DFT results

Q: What does r2SCAN+rVV10 give for orthorhombic PTeCl$_9$ (Ima2)?
A: The elastic tensor component C$_{44}$ is 8.7 GPa, the elastic tensor component C$_{55}$ is 4.8 GPa and the elastic tensor component C$_{66}$ is 6.5 GPa.

Task: estimate the HSE06 result for monoclinic C$_8$H$_4$Br$_2$O$_2$ (C2/c).
Answer: computed E$_g$ 4.6 eV

Task: estimate the HSE06 result for monoclinic Bi$_2$Sr$_6$PSe (P2$_1$/c).
Answer: computed E$_g$ 0.0 eV

Q: What does r2SCAN give for tetragonal SnPd$_7$As$_2$ (I4/mmm)?
A: The ħω_p (intraband, unscreened) is 4.21 eV, the smallest eigenvalue of the unscreened plasma frequency tensor is 3.65 eV, the LSPR quality factor −ε′/ε″ (λ = 633 nm) is 0.45, the solar-weighted absorptance of an optically thick sample is 38 %, the visible transmittance T$_{vis}$ at a film thickness of 10 nm is 30 % and the spectral extent of optical hyperbolicity is 0.00 eV.

Q: What does r2SCAN give for orthorhombic InCo$_6$Ti$_5$ (Cmmm)?
A: The bulk modulus is 161 GPa.

Task: estimate the r2SCAN result for monoclinic RhMg (C2/m).
Answer: reflectance at 450 nm 61 %, reflectance at 550 nm 65 %, reflectance at 633 nm 62 % and reflectance at 650 nm 61 %

Task: estimate the HSE06 result for tetragonal ScCuBa$_2$O$_4$ (P4/mmm).
Answer: computed E$_g$ 3.5 eV

Q: What does HSE06 give for Ra3(AsO4)2 (R-3m)?
A: The computed minimum direct band gap is 6.04 eV, the computed band gap in the presence of spin-orbit coupling is 5.74 eV and the computed spin-orbit-corrected direct band-gap energy is 5.96 eV.